Computed values

Within r2SCAN+rVV10, AgK2PSe4 (Fddd) is found to have a hole mass (along a) of 0.69 m_e, a hole mass (along b) of 2.0 m_e and a hole mass (along c) of 3.0 m_e.
Within r2SCAN, F4MgSn (Cmc2_1) is found to have a hole mass (along c) of 2.8 m_e, a hole mass (along a) of 5.7 m_e and a hole mass (along b) of 12 m_e.
Within r2SCAN, Bi2BrO4Tl (P4/mmm) is found to have a hole mass (in the ab plane) of 1.1 m_e and a hole mass (along c) of 1.0 m_e.
Within r2SCAN, scheelite lutetium niobate (I4_1/a) is found to have a hole mass (in the ab plane) of 2.2 m_e and a hole mass (along c) of 6.4 m_e.
Within r2SCAN, NaIn2SbO6 (R3) is found to have a hole mass (in the ab plane) of 4.8 m_e and a hole mass (along c) of 7.9 m_e.
Y5As2O10Br (C2/m) was studied in r2SCAN, where its hole mass (at 2° from a) equals 2.4 m_e, its hole mass (at 2° from the normal to the ab plane) equals 13 m_e and its hole mass (along b) equals 14 m_e.
BiNaSr (P-62m) was studied in r2SCAN+rVV10, where its hole mass (in the ab plane) equals 1.4 m_e and its hole mass (along c) equals 0.18 m_e.
LiPbVCl6 (P312) was studied in r2SCAN+U, where its hole mass (in the ab plane) equals 6.5 m_e and its hole mass (along c) equals 14 m_e.